DFT results

crystal & case & functional & remark & Bader charge of Ni (ground state) [e] & Bader charge of Ni (with the core hole, counting its charge) [e] \\
\hline
clean NiSi(010) surface (indexed in Pnma with b as the shortest axis) & surface Ni atom (bonded to 5 Si, and to Se of the adsorbate; level with the adsorbate-free surface's top heavy atom) beside reacted H2Se (split into Se (on Ni and Si) and 2 × H (on Si)), θ = 0.89 nm⁻² & r2SCAN on r2SCAN+rVV10 geometries & the thin slab distorts; the surface is metastable, as it has a lower form; other products may be lower & -0.17 & 0.12 \\